Computed values

r2SCAN+rVV10 gives V2O5·3H2O(001) (No. 1) a semi-local DFT ionization potential (IP) of 8.91 eV and a χ (semilocal DFT) of 7.19 eV.
DFT-HSE06 gives Sr2HfTiO6 (P21/c) a magnetic moment of 0.00 μB/atom.
r2SCAN+rVV10 predicts that ScCsTe4 (No. 12) has a heat of formation of -0.94 eV/atom.
HSE06, as a correction to r2SCAN gives the (001) surface of Ra2Ba2O(O2)3 (P4/nmm) (remark: about 0.6 eV less on a face of like energy) an IP (HSE06, most stable facet) of 4.27 eV and an EA (HSE06) of 1.09 eV.
DFT-HSE06 gives In2Ba3N4 (No. 15) a calculated electronic band gap of 2.04 eV.
r2SCAN+rVV10 predicts that BaTl2O2 (No. 166) has a V/N of 22.2 Å3/atom.
DFT-r2SCAN predicts that Al2Hf5C3 (No. 166) has a magnetic moment of 0.00 μB/atom.
DFT-r2SCAN predicts that the (01-12) surface of NiAl6TiO12 (R-3) has a surface energy σ of 1.58 J/m^2.
DFT-r2SCAN predicts that Cu3SCl2(011) (No. 44) has a surface energy σ of 0.21 J/m^2.
r2SCAN+rVV10 gives ScRhTe (F-43m) a magnetic moment of 0.00 μB/atom.
DFT-HSE06 predicts that ZnBe2Te3 (Cc) has a calculated minimum vertical gap between the valence and conduction bands of 3.11 eV.
DFT-r2SCAN gives CsY2Au7 (R-3m) a density ρ of 10.07 g/cm3, a signed distance to the hull of all other phases (positive above) of 251 meV atom⁻¹, a cohesive energy Ec of 3.72 eV/atom and a density of states at the Fermi level of 0.46 per eV per atom.
DFT-r2SCAN predicts that CuAsTe (No. 11) has a V/N of 26.4 Å3/atom.
DFT-HSE06 gives Na2HfP2 (P-3m1) a calculated minimum vertical gap between the valence and conduction bands of 1.22 eV.
r2SCAN+rVV10 predicts that the (10-11) surface of CdIn4P4S (R3m) has a surface energy σ of 1.03 J/m^2.
r2SCAN+rVV10 gives Se5S(100) (No. 5) an E_vac − E_VBM of 5.40 eV.